Simulation summary

* Cs4Rb2Br3Cl3 in #139: r2SCAN+rVV10 magnetic moment 0.0 μB/atom
* LuNiB4 in Pbam: r2SCAN magnetic moment 0.0 μB/atom
* NaBiS2 in #141: r2SCAN magnetic moment 0.0 μB/atom
* Hg2ZrOF6 in #227: r2SCAN magnetic moment 0.0 μB/atom
* Ba2TaO3(BO3) in #4: r2SCAN magnetic moment 0.0 μB/atom
* GdPtSb in #189: PBE magnetic moment 2.4 μB/atom
* RbOsOF4 in P4/m: r2SCAN magnetic moment 0.0 μB/atom
* TlSe-type TlInS2: r2SCANh magnetic moment 0.0 μB/atom